1. Mo(110) + (2×1)-O(3-fold hollow) at θ = 1/2, MoO2Cl2 adsorbed on a full inhibitor layer of butanethiol (bound by BuSH → C4H9S* + ½ H2; 5.0 per nm²), less one molecule per cell,, slab cell with a surface area of 1.82 nm²: r²SCAN+rVV10 (remark: not checked against measurements; the reference layer relaxed to a lower form) molecular adsorption energy (negative if bound) -0.67 eV
2. low-cristobalite SiO2(101) carrying 4.9 single (non-geminal) silanols per nm², (1-ethyl-1,4-cyclohexadiene)(ethylbenzene)ruthenium adsorbed, slab cell with a surface area of 1.63 nm²: rev-vdW-DF2//r²SCAN+rVV10 (remark: not checked against measurements) molecular adsorption energy (negative if bound) -0.84 eV
3. bare Ru(0001), RuO4 adsorbed on a full inhibitor layer of benzenethiol (bound by PhSH → C6H5S* + ½ H2; 1.9 per nm²), 1.57 nm² cell: r²SCAN+rVV10 (remark: not checked against measurements) molecular adsorption energy (negative if bound) -2.07 eV
4. (0001)-oriented β-Si3N4 surface exposing 6.0 Si-H sites/nm² and 6.0 NH sites/nm², MoCl5 adsorbed, slab cell with a surface area of 1.50 nm²: rev-vdW-DF2//r²SCAN+rVV10 (remark: not checked against measurements; includes a rearrangement of the surface; the adsorbed molecule has a nearly broken bond) molecular adsorption energy (negative if bound) -0.41 eV
5. wz-CoO(0001) with 5.7 bridging OH nm⁻², as a model of the native oxide on cobalt, trimethoxy(propyl)silane adsorbed, slab cell with a surface area of 1.40 nm²: rev-vdW-DF2//r²SCAN+rVV10 (remark: not checked against measurements; includes a rearrangement of the surface; this method nearly closes the oxide's gap) molecular adsorption energy (negative if bound) -1.17 eV
6. disordered RuO2 layer on Ru(0001), with 3.8 OH per nm² (a model of ruthenium's native oxide), bis(tert-butylimido)bis(dimethylamido)molybdenum adsorbed, slab cell with a surface area of 1.57 nm²: optB88-vdW//r²SCAN+rVV10 (remark: not checked against measurements; includes a change of the surface's moments; its electronic state is in doubt; one patch of a glass that a learned potential made) molecular adsorption energy (negative if bound) -3.12 eV
7. pristine W(110), MoF6 adsorbed on a full inhibitor layer of (dimethylamino)trimethylsilane (bound by SiMe3(NMe2) → SiC5H14N* + ½ H2; 2.0 per nm²), less one molecule per cell,, slab cell with a surface area of 1.48 nm²: optB88-vdW//r²SCAN+rVV10 (remark: not checked against measurements) molecular adsorption energy (negative if bound) -3.54 eV
8. F-covered TiN(111) with all sites of the next N plane occupied by F, MoCl5 adsorbed, slab cell with a surface area of 0.93 nm²: RPBE//r²SCAN+rVV10 (remark: not checked against measurements) molecular adsorption energy (negative if bound) 0.14 eV
9. pristine Co(0001), bis(cyclopentadienyl)cobalt adsorbed on a full inhibitor layer of butanethiol (bound by BuSH → C4H9S* + ½ H2; 6.1 per nm²), slab cell with a surface area of 1.47 nm²: rev-vdW-DF2//r²SCAN+rVV10 (remark: not checked against measurements; its electronic state is in doubt) molecular adsorption energy (negative if bound) -0.31 eV
10. pristine Cu(111), bis(cyclopentadienyl)dimethylhafnium adsorbed on a full inhibitor layer of aniline (bound by aniline → C6H6N* + ½ H2; 5.4 per nm²), slab cell with a surface area of 1.48 nm²: rev-vdW-DF2//r²SCAN+rVV10 (remark: not checked against measurements) molecular adsorption energy (negative if bound) -0.45 eV
11. amorphous MoO3 surface bearing 4.1 OH groups per square nanometer, a model of the native oxide on Mo metal, MoCl5 adsorbed on a full inhibitor layer of pyridine (bound by pyridine → C5H4N* + H*; 2.0 per nm²), less one molecule per cell,, slab cell with a surface area of 1.46 nm²: optB88-vdW//r²SCAN+rVV10 (remark: not checked against measurements; its electronic state is in doubt; one patch of a glass that a learned potential made) molecular adsorption energy (negative if bound) -1.96 eV
12. bare tetragonal W2N(001), β-Mo2N-type, bis(ethylcyclopentadienyl)ruthenium adsorbed, slab cell with a surface area of 1.46 nm²: r²SCAN+rVV10 (remark: not checked against measurements; crowded by its periodic images; the adsorbed molecule has a nearly broken bond; the slab has a lower form) molecular adsorption energy (negative if bound) -4.42 eV
13. amorphous Al2O3 with 7.2 OH/nm², MoO2Cl2 adsorbed on a full inhibitor layer of pinacolborane (bound by HBpin + H* → BC6H12O2* + H2; 2.7 per nm²), slab cell with a surface area of 1.11 nm²: rev-vdW-DF2//r²SCAN+rVV10 (remark: not checked against measurements; one patch of a glass that a learned potential made; the slab has a lower form) molecular adsorption energy (negative if bound) -0.50 eV
14. AlN(0001), with NH2 on three in four of the top Al atoms and NH3 on the rest, carrying the product of Ru(chd)(CO)3 → Ru(chd)(CO)2* + CO, H2 adsorbed, slab cell with a surface area of 1.00 nm²: HSE06-D3(BJ)//r²SCAN+rVV10 (remark: not checked against measurements; the polar slab has an unscreened field) molecular adsorption energy (negative if bound) -0.26 eV
15. amorphous HfO2 with 6.7 OH per nm², HfCl4 adsorbed on a full inhibitor layer of methanethiol (bound by MeSH + OH* → CH3S* + H2O; 3.3 per nm²), less one molecule per cell,, 1.19 nm² cell: r²SCAN+rVV10 (remark: not checked against measurements; one patch of a glass that a learned potential made) molecular adsorption energy (negative if bound) -1.58 eV
16. Cu2O(100) with 5.6 μ-OH/nm² (a copper native-oxide model) bearing the O-WF5* product of O-H* + WF6 → O-WF5* + HF, H2 adsorbed, slab cell with a surface area of 1.43 nm²: HSE06-D3(BJ)//r²SCAN+rVV10 (remark: not checked against measurements) molecular adsorption energy (negative if bound) -0.11 eV
17. bare TiSi2(001) in the C54 phase, H2 adsorbed on a full inhibitor layer of ethanol (bound by EtOH → C2H5O* + H*; 5.1 per nm²), slab cell with a surface area of 1.57 nm²: RPBE//r²SCAN+rVV10 (remark: r2SCAN+rVV10 missed its lab check on layers' densities and losses; the reference surface relaxed to a lower form; the slab has a lower form) molecular adsorption energy (negative if bound) 0.04 eV
18. bare NiSi(010), in the setting Pnma, whose b is the shortest axis, MoCl5 adsorbed on a full inhibitor layer of butanethiol (bound by BuSH → C4H9S* + H*; 4.4 per nm²), 1.13 nm² cell: r²SCAN+rVV10 (remark: not checked against measurements; the adsorbed precursor is ionized, so this holds only at about one per cell; the slab has a lower form) molecular adsorption energy (negative if bound) -1.66 eV
19. hydroxylated wurtzite ZnO(0001) (5.6 bridging OH/nm²), tetrakis(dimethylamido)hafnium adsorbed on a full inhibitor layer of (dimethylamino)trimethylsilane (bound by SiMe3(NMe2) + H* → SiC3H9* + C2H7N; 2.8 per nm²), less one molecule per cell,, slab cell with a surface area of 1.44 nm²: optB88-vdW//r²SCAN+rVV10 (remark: not checked against measurements; includes a rearrangement of the surface; the polar slab has an unscreened field) molecular adsorption energy (negative if bound) -1.77 eV
20. amorphous WO3 with 4.1 OH per nm² (a model of tungsten's native oxide), MoCl5 adsorbed on a full inhibitor layer of acetic acid (bound by AcOH + OH* → C2H3O2* + H2O; 3.4 per nm²), less one molecule per cell,, 1.46 nm² cell: optB88-vdW//r²SCAN+rVV10 (remark: not checked against measurements; one patch of a glass that a learned potential made) molecular adsorption energy (negative if bound) -1.15 eV
21. CoSi2(111) (bare, Si-Co-Si termination), MoCl5 adsorbed on a full inhibitor layer of (dimethylamino)trimethylsilane (bound by SiMe3(NMe2) → SiC5H14N* + H*; 2.7 per nm²), less one molecule per cell,, slab cell with a surface area of 1.10 nm²: r²SCAN+rVV10 (remark: not checked against measurements; the adsorbed precursor is ionized, so this holds only at about one per cell) molecular adsorption energy (negative if bound) -1.38 eV
22. pristine Pt(111), (1,3-cyclohexadiene)(p-cymene)ruthenium adsorbed, slab cell with a surface area of 1.07 nm²: RPBE//r²SCAN+rVV10 (remark: not checked against measurements; crowded by its periodic images; its electronic state is in doubt; the adsorbed molecule has a nearly broken bond) molecular adsorption energy (negative if bound) 0.94 eV
23. Si0.5Ge0.5(100) whose mixed Si-Ge dimers bear OH on Si and H on Ge, on alternating sides of the row, HfCl4 adsorbed, slab cell with a surface area of 1.22 nm²: optB88-vdW//r²SCAN+rVV10 (remark: not checked against measurements; one random arrangement of the alloy) molecular adsorption energy (negative if bound) -1.22 eV